LaScY2O6 in P3m1
functional: GGA-PBE
remark: doubtful
mh* (harmonic average over directions): 1.528 mₑ